DFT results

## bare amorphous InGaZnO4 substrate, surface Zn atom (bonded to 3 O, and to C of the adsorbate; 1.7 Å below the adsorbate-free surface's top heavy atom) beside intact adsorbed Pt(MeCp)Me3, at a coverage of 0.86/nm²
r²SCAN ΔSCF on r²SCAN+rVV10 geometries results
remark: its lab check passed, but had no case like this; one small patch, and a learned potential made the glass
core-level Zn 2p3/2 binding-energy shift (relative to the substrate's own line): 0.22 eV
initial-state part of the Zn 2p3/2 shift (relative to the substrate's own line): 0.52 eV
final-state (screening) part of the Zn 2p3/2 shift (relative to the substrate's own line): -0.30 eV